DFT results

rev-vdW-DF2 run on decomposition of adsorbed Ru(acac)2 to adsorbed Ru(acac) and adsorbed acetylacetonate on Ru(10-15), acac: acetylacetonate (remark: the barrier may be too low, as DFT didn't follow the whole path) finished: Ru-O distance in the transition state (breaking bond) = 2.77 Å, magnitude of the transition state's imaginary frequency (rigid slab) = 81 cm-1, net Bader charge on the adsorbate in the transition state = -1.14 e, zero-point correction to the forward barrier = -0.01 eV